DFT results

Mg2Cd2SeS3 (space group R3m) | r²SCAN | magnetization M 0.00 μB per atom